Simulation summary

Formula & Case & Functional & Remark & Result \\
\hline
N-decorated O vacancy near the interface of amorphous HfO$_2$ on amorphous InGaZn$_4$O$_7$ & 2.7 angstroms inside the InGaZn$_4$O$_7$ (amorphous) from interface 1 & HSE06 & one site in one model; the passivant doesn't stay bonded at the defect; its depth differs with its charge & total spin magnetisation in charge state +5 0.00 μ_B; d$_{min}$ of the N atom (bond to O, q = +5) 1.216 Å; IAO-based partial atomic charge on N at total charge +5 0.32 e \\
hydrogen at an interstitial site near the junction of orthorhombic-phase HfO$_2$(100) and amorphous SiO$_2$ & within amorphous SiO$_2$, 6.4 Å off interface 1, attached to 1 O in charge state q = +1, to 1 Si in charge state q = -1 & HSE06 & one site in one model; its depth differs with its charge & total spin magnetisation in charge state -1 0.00 μ_B; d$_{min}$ of the H atom (bond to Si, q = -1) 1.491 Å; IAO-based partial atomic charge on H at total charge -1 -0.23 e \\
V_N–H complex near the SiO$_2$/polar GaN interface & 1.3 Å deep in GaN, interface 1, Ga-face (0001) GaN/SiO$_2$ & HSE06 & one site in one model; the passivant doesn't stay bonded at the defect & total spin magnetisation in charge state -1 1 μ_B; d$_{min}$ of the H atom (bond to N, q = -1) 1.022 Å; IAO-based partial atomic charge on H at total charge -1 0.31 e; maximum Hirshfeld spin moment on a single atom (Ga), charge state -1 0.33 μ_B \\
Si vacancy with N in place of C beside it near the interface of nitrided SiO2 on the polar faces of 4H-SiC & 3.2 Å into 4H-SiC from interface 1, Si face (0001) of 4H-SiC against nitrided SiO$_2$ & HSE06 & one site in one model; the defect moves or rebonds away from this site; its rebonding leaves an atom further out short of a bond & total spin magnetisation in charge state +2 1 μ_B; maximum Hirshfeld spin moment on a single atom (C), charge state +2 0.45 μ_B \\
interstitial H in the near-interface region of the Al$_2$O$_3$/As-terminated GaAs(001) system & 2.4 Å into the GaAs from interface 2, the lower As-terminated (001) face of GaAs against Al2O3, bonded to 1 As at charge +1, bonded to 1 Ga at charge -1 & HSE06 & one site in one model & total spin magnetisation in charge state 0 1 μ_B; d$_{min}$ of the H atom (bond to As, q = 0) 1.563 Å; IAO-based partial atomic charge on H at total charge 0 -0.03 e; maximum Hirshfeld spin moment on a single atom (Ga), charge state 0 0.33 μ_B \\